DFT results

A sheet of WSe2 (+1% biaxial strain in its plane) was studied in MACE-MPA-0+D3(BJ) (machine-learned potential), where its E_strain equals 2.651 meV/atom and its average in-plane stress σ2D (+ tensile, − compressive) equals 1.331 N/m. Hf2Zr3TaN6 (#156) (-1.5% (0001) biaxial strain) was studied in SevenNet-l3i5 (machine-learned potential), where its E_strain equals 8.603 meV/atom and its avg. in-plane stress (+ = tension) equals -8.024 GPa. Within Stillinger-Weber (force field), sphalerite-type CdTe (+1.5% (001) biaxial strain) is found to have an E_strain of 2.198 meV/atom and an avg. in-plane stress (+ = tension) of 0.672 GPa. ordered Mg0.25Zn0.75O (#156) (-1% (0001) biaxial strain) was studied in DFT (PBE), where its E_strain equals 1.704 meV/atom and its avg. in-plane stress (+ = tension) equals -2.112 GPa. AgCdInSb2 (#36) (+1% (001) biaxial strain) was studied in PET-MAD-S 1.6 (machine-learned potential) (remark: doubtful: it relaxed to a cell whose proportions differ from the given one's by over 8%), where its E_strain equals 1.289 meV/atom and its avg. in-plane stress (+ = tension) equals 0.745 GPa. HfNiGeSi (#6) (+2.4% (001) biaxial strain) was studied in DFT (PBE) (remark: doubtful), where its E_strain equals 7.784 meV/atom. rock salt CsI (-3% (001) biaxial strain) was studied in PBE+D3(BJ), where its E_strain equals 10.51 meV/atom and its avg. in-plane stress (+ = tension) equals -1.077 GPa. Within PET-OMAD-S (machine-learned potential), ordered Sn0.3125Ge0.4375Si0.25 (#156) ([1-100]–[11-20] shear strain: +4.5%) is found to have an E_strain of 4.176 meV/atom and a shear stress of 1.170 GPa. Ta2IrCo5 (#38) (-3.6% (010) biaxial strain) was studied in MACE-MPA-0 (machine-learned potential), where its E_strain equals 40.19 meV/atom and its avg. in-plane stress (+ = tension) equals -13.36 GPa. cubic Cs3AlF6 (+2% uniaxial deformation along [111], cell otherwise fixed) was studied in DFT (PBE), where its E_strain equals 0.309 meV/atom and its uniaxial tensile stress (negative in compression) equals 0.576 GPa. Within PET-MAD-S 1.6 (machine-learned potential), TiMo3N2 (#44) ([010]–[100] shear strain: +2.25%) is found to have an E_strain of 2.436 meV/atom and a shear stress of 2.937 GPa. Within SevenNet-0 (machine-learned potential), YInGa2O6 (#146) (+3% (10-10) biaxial strain) is found to have an E_strain of 14.24 meV/atom and an avg. in-plane stress (+ = tension) of 6.053 GPa.